DFT results

C_Si near the interface of SiO2 with the polar (0001) and (000-1) faces of 4H-SiC, depth 0.8 Å in the 4H-SiC, SiO2 on Si-face (0001), interface 1 by HISS (remark: one site in one model; a metastable level in HSE06; the same calculation in HSE06 missed its lab check) → thermodynamic transition level ε(0/-1) relative to the 4H-SiC valence band maximum 3.42 eV, thermodynamic transition level ε(-1/-2) relative to the 4H-SiC valence band maximum 3.49 eV
fluorinated (-111) face of monoclinic-phase HfO2 carrying 18.3 fluorine atoms per square nanometer, surface F atom (bonded to Hf; 0.5 Å below the adsorbate-free surface's top heavy atom) beside intact adsorbed Mo(CO)6, adsorbate coverage of 0.76 per nm² by PBEsol ΔSCF on r2SCAN+rVV10 geometries (remark: its lab check passed, but had no case like this; the surface is metastable, as it has a lower form; a bond of the surface opens) → EB(F 1s) (adsorbate-free surface E_vac = 0, calibrated to one experimental line) 691.00 eV
interstitial hydrogen in amorphous gallium zinc oxide (Ga:Zn = 1:2), mean across sites by HSE06 + transition-state theory with r2SCAN prefactors (remark: a learned potential made the glass; not checked against measurements; in r2SCAN it would probably ionise first at some sites) → log10 k_hop(100 °C) in s⁻¹, minimum-Ea H migration between metal cations, defect charge -1 2.3, log10 k_hop(250 °C) in s⁻¹, minimum-Ea H migration between metal cations, defect charge -1 5.4, log10 k_hop(400 °C) in s⁻¹, minimum-Ea H migration between metal cations, defect charge -1 7.1
hexagonal La2O3, B dopant on an O site (BO), at the 1a Wyckoff position with 6 La + 6 O neighbours, average distance 2.94 Å by DD-RSH-CAM → B–O nearest-neighbour bond length for charge +5 1.36 Å, off-center displacement of B (charge state +5) 0.77 Å, B–O nearest-neighbour bond length for charge +3 1.40 Å, off-center displacement of B (charge state +3) 0.33 Å, B–O nearest-neighbour bond length for charge +1 1.43 Å, off-center displacement of B (charge state +1) 0.21 Å
beta-Si3N4 in P63/m, interstitial C, net spin 1 μB at charge -1 and 0 μB at charge -2, in a metastable form at charge -2 by hybrid DFT (HSE06) (remark: one vibration describes it poorly; such values missed their lab check) → HR factor, q = -1, starting at the q = -2 geometry 38, effective vibrational energy ħΩ of the charge -1 state along the -1/-2 configuration coordinate 42 meV, HR factor, q = -2, starting at the q = -1 geometry 28, effective vibrational energy ħΩ of the charge -2 state along the -1/-2 configuration coordinate 28 meV, FWHM at 0 K of the luminescence from electron capture by a centre of charge -1 0.44 eV, free-to-bound emission linewidth at 0 K (hole capture in charge state -2) 0.55 eV
amorphous In-Ga-Zn-O (In:Ga:Zn = 5:1:6), Ga atom (neighbours O at 1.82, 1.84 and 1.95 Å; nearest metal Zn at 2.69 Å; 2.47 Å from the defect) with the most spin in its sphere at an O vacancy holding one H (charge 0; as H on metal; the missing O was bonded to 3 In and 1 Ga; nearest metals In at 2.2 Å, Ga at 2.5 Å, In at 2.7 Å, In at 2.9 Å and Zn at 3.4 Å) by DFT (r2SCAN) (remark: a learned potential made the glass; it may ionize in a larger cell; this form is never the stable one in HSE06) → integrated s spin density within the atom's PAW sphere 0.062 electrons, l = 1 projected spin population in the atom's PAW augmentation sphere 0.073 electrons, d spin density integrated over the atom's PAW sphere 0.017 electrons
w-AlN, P dopant on an Al site (PAl), charge -3, spin 1/2, about C1 symmetry, nucleus: Al with 4 N at 1.82 to 1.89 Å, 3.13 Å from the atom with the most spin by hybrid DFT (HSE06) (remark: this charge is never the stable one) → ²⁷Al CQ -3.64 MHz, asymmetry parameter η 0.75, ∫(ρ↑ − ρ↓) dV over the atom's Voronoi cell 0.009 electrons, PAW-sphere s spin population of the atom 0.005 electrons, local p-channel spin population (PAW-sphere projection) 0.005 electrons, d-projected spin magnetization within the atom's PAW sphere 0.002 electrons
gaseous Si(nPr), name: propylsilicon by B2GP-PLYP-D3(BJ)//ωB97X-D3(BJ) → adiabatic electron affinity (AEA) 0.81 eV
OH- and H-passivated Si(100)-2×1 (one of each per dimer, OH lining one side of the row and H the other), surface Si atom (bonded to H and 2 Si, and to C of the adsorbate; 1.4 Å below the adsorbate-free surface's top heavy atom) beside reacted CO2 (inserted into a surface Si-Si bond), adsorbate coverage of 0.85 per nm² by r2SCAN ΔSCF on r2SCAN+rVV10 geometries (remark: other products may be lower) → EB(Si 2p3/2) (adsorbate-free surface E_vac = 0, calibrated to one experimental line) 104.22 eV, ΔBE(Si 2p3/2) vs. the substrate peak 0.65 eV, initial-state Si 2p3/2 chemical shift referenced to the substrate signal 0.17 eV, final-state term of ΔEB(Si 2p3/2) relative to the substrate peak 0.48 eV
CoSi2 in Fm-3m, no. 225, C1 (fluorite) structure, hydrostatic pressure held at 8 GPa, pulled along [100] with the remaining stresses relaxed to that hydrostatic state, stress and strain zeroed after pressurization by DFT (r2SCAN) (remark: run without spin, though a magnetic state lies lower at the highest stress; past the first instability in r2SCAN) → lateral strain in the [010] direction at 15% elongation -5.0 %, lateral strain in the [010] direction at 17.5% elongation -5.6 %, lateral strain in the [010] direction at 20% elongation -6.2 %, lateral strain in the [010] direction at 22.5% elongation -6.8 %, lateral strain in the [010] direction at 25% elongation -7.2 %, lateral strain in the [010] direction at 27.5% elongation -7.6 %
amorphous In-Zn-O with In:Zn = 1:5, Zn atom (bonded to 5 O; to 4 O without the defect; 3.49 Å from the defect) at an O vacancy holding two H (charge +2; as one H on metal and a hydroxyl; the missing O was bonded to 3 In; nearest metals In at 2.1 Å, In at 2.2 Å, In at 2.9 Å, Zn at 3.5 Å and In at 3.6 Å) by DFT (r2SCAN) (remark: such values missed their lab check; a learned potential made the glass) → nuclear quadrupole coupling constant C_Q of ⁶⁷Zn 27.2 MHz, electric field gradient asymmetry parameter 0.49
bare Pt(111), one impact of a neutral 6.8 eV Xe atom, incident at 45° from the normal, on a line that passes 1.40 Å from Pt at the top and 1.12 Å from Pt at the top, slab at 0 K, at the moment of the greatest force on the projectile by RPBE on r2SCAN geometries (remark: not checked against measurements; one trajectory, not a mean) → potential energy change ΔE_pot from the resting slab and far-off projectile 3.59 eV
V_O defect in the interface region of a-HfO2 on a-In3GaZn2O8, 0.5 Å into the amorphous In3GaZn2O8 from interface 2, total charge 0, reaction: the O vacancy + H2 → 2 H on its cations by HISS (remark: one path at one site in one model; may include a change elsewhere in the stack; not checked against measurements) → EFS relative to neutral site + H2(g) 0.47 eV
the reaction O2* → 2 O* on Si-terminated Mo3Si(110) by RPBE//rev-vdW-DF2 (remark: not checked against measurements) → reaction energy at infinite separation of the adsorbed species -3.40 eV
Ta4N3 in I4/mmm, Ni migration by the interstitial mechanism, an ordered alloy by DFT (r2SCAN) (remark: not checked against measurements; a lower path may be missing) → Em in the (001) plane 4.04 eV, upper-bound activation energy for migration in three dimensions 4.30 eV, dissolution energy of Ni at the rate-limiting saddle point (reference: bulk nickel) 6.47 eV
asymmetric 21.8° grain boundary (1 -5 3)/(1 -17 5) (Σ21) in CsCl-type RhAl by LAK + Landauer transport (remark: the same calculation in r2SCAN missed its lab check on pure metals' clean boundaries) → specific resistance (resistance × area) 3.30 fΩ m², mean reflection coefficient for electrons arriving from the (1 -5 3) grain 57.2 %, mean reflection coefficient for electrons arriving from the (1 -17 5) grain 59.5 %, Landauer conductance divided by cross-sectional area 0.1767 ×10¹⁵ S/m²
O vacancy near the interfaces of HfO2 over SiO2 on Si(001), 0.3 Å into the Si from interface 1, the upper (001) face of Si against SiO2, total charge 0, reaction: Si-Si + HF → Si-F + H-Si by HISS (remark: one path at one site in one model; not checked against measurements) → initial-state energy relative to the isolated neutral site and gas-phase HF 0.31 eV, EFS relative to neutral site + HF(g) -0.14 eV
GaAs in F-43m, no. 216, strained along the (111) plane normal, no lateral cell relaxation by RPBE (remark: past the first instability in r2SCAN) → true tensile stress σ at ε = 15% 9.37 GPa, true tensile stress σ at ε = 15.8% 9.16 GPa, true tensile stress σ at ε = 16.5% 8.94 GPa, true tensile stress σ at ε = 18% 8.36 GPa
a 4-atom Ru cluster on bare wurtzite ZnO(10-10), lowest form found, unreacted with the surface by DFT (PBEsol) (remark: the same calculation in r2SCAN+rVV10 missed its lab check; its magnetic state differs between methods) → energy per atom relative to the bulk metal 2.89 eV, Eb/n relative to isolated gas-phase atoms (positive = bound) 4.87 eV
reaction HfCl3(OSiH3)(g) + e⁻ → HfCl3⁻(g) + SiH3O(g) by ωB97M-V//ωB97X-D3(BJ) (remark: not checked against measurements) → 0 K thermochemical threshold energy 4.74 eV
amorphous In-Ga-Zn oxide (In:Ga:Zn = 1:2:1), O atom (bonded to 1 In, 1 Ga and 2 Zn at 1.96 to 2.13 Å), defect-free, quenched sample 2 by HSE06 on r2SCAN geometries (remark: such values missed their lab check; a learned potential made the glass) → ¹⁷O NMR quadrupolar coupling parameter C_Q 2.14 MHz
Mo(110) + 3.6 Cl nm⁻² (terrace), etch step *MoO2 + *Cl → MoO2Cl(g) (the Mo is an adatom, and takes Cl from the terrace), 1.12 nm² surface cell by RPBE//r2SCAN+rVV10 (remark: not checked against measurements; a higher saddle may lie on the way; the open-shell product is less sure) → overall barrier including desorption (largest rise from any state to a later one) 3.69 eV
amorphous SiO2 with 4.1 OH/nm², full inhibitor layer of trimethoxy(propyl)silane (bound by Si(nPr)(OMe)3 + H* → SiC5H13O2* + CH4O), grafting density 2.8 molecules/nm², 1.45 nm² simulation cell by r2SCAN+rVV10 (remark: one patch of a glass that a learned potential made; the slab has a lower form; this layer may not form) → mean silicon-oxygen bond length to the surface 1.64 Å, mean Bader charge summed over the atoms of a molecule's largest adsorbed fragment 0.86 e, difference in cell dipole moment, inhibited minus uninhibited surface (positive if its positive end points outward) 0.59 e Å
hydroxylated MgO(111), with 13.1 bridging OH per nm², Cl atom (bonded to Al; accepting 2 H bonds from O) of intact adsorbed AlMe2Cl, coverage 1.09 per nm² by r2SCAN ΔSCF on r2SCAN+rVV10 geometries (remark: its lab check passed, but had no case like this) → EB(Cl 2p3/2) (adsorbate-free surface E_vac = 0, calibrated to one experimental line) 201.80 eV
monoclinic HfO2, space group P21/c, doped with bismuth (12.5% of cation sites) and containing 3.12% compensating oxygen vacancies, zero external stress, random alloy modelled by one Hf28Bi4O62 SQS by HSE06 on r2SCAN+rVV10 geometries (remark: not checked against measurements) → calculated bandgap energy (counting any defect levels) 3.63 eV
gas-phase dissociative electron attachment e⁻ + Co(OMe)2 → Co(OMe)⁻ + OCH3 by r2SCAN-D4//ωB97X-D3(BJ) (remark: not checked against measurements) → 0 K thermochemical threshold energy 2.63 eV
Ge(100)-p(2×2) + 6.3 HBr/nm², adsorbed on the bare buckled-dimer surface, removal of one surface atom as GeH2Br(g), 1.28 nm² surface cell by HSE06//r2SCAN+rVV10 (remark: not checked against measurements; a rebuilt layer, which a real surface needn't reach; an upper bound) → energy cost of removal at the easiest site found, with any ligands abstracted from the surface 2.41 eV
wurtzite ZnO with 16.7% Be on the cation sublattice, zero external stress, random alloy modelled by one Zn40Be8O48 SQS by r2SCAN+rVV10 → theoretical density 5.571 g/cm3, effective frequency of polar phonons polarized perpendicular to c 438 cm⁻¹, effective polar phonon frequency (∥ c) 416 cm⁻¹
4H-SiC in P63mc, Li on Si's site, on the 2a site with 4 C neighbours at a mean 1.88 Å by hybrid DFT (HSE06) (remark: a charge may not be stable) → highest stable defect charge state 1 e, lower limit of the stable charge states -3 e
amorphous InGaZnO4 with a low mass density of 5.24 g cm⁻³, Zn atom (bonded to 3 O; to 4 O without the defect; 2.59 Å from the defect) at an O vacancy holding two H (charge +2; as one H on metal and a hydroxyl; the missing O was bonded to 2 Ga and 1 Zn; nearest metals Ga at 1.9 Å, Ga at 1.9 Å, Zn at 2.6 Å, In at 3.6 Å and Ga at 3.8 Å) by LAK on r2SCAN geometries (remark: such values missed their lab check; a learned potential made the glass) → nuclear quadrupole coupling constant C_Q of ⁶⁷Zn 54.1 MHz
heavily bismuth-doped germanium (Fd-3m, 3.12% of sites substituted, 1.4×10²¹ cm⁻³), periodic charge-neutral doping, pristine r2SCAN lattice constants, SOC not included, using the L-valley conduction band edge by DFT (r2SCAN) (remark: the same calculation in HSE06 missed its lab check; the sampled k-points may miss some valleys) → optical band gap widening (undoped host, same electron concentration, jellium background) 0.621 eV, optical mass of the pristine host at the same free-electron density with compensating jellium 0.201 m_e, bare plasma frequency ωp of the dopant-free host with equally many electrons in jellium 3.06 eV
W (110), bare, HfCl4 adsorbed on a full inhibitor layer of diethyl disulfide (bound by Et2S2 → 2 C2H5S*; 2.7 per nm²), 1.48 nm² supercell by transition-state theory on optB88-vdW//r2SCAN+rVV10 (remark: not checked against measurements; with estimated vibrations) → log10(k_des/s⁻¹) for molecular desorption at 150 °C 10.4, log10(k_des/s⁻¹) for molecular desorption at 250 °C 11.6, log10(k_des/s⁻¹) for molecular desorption at 350 °C 12.4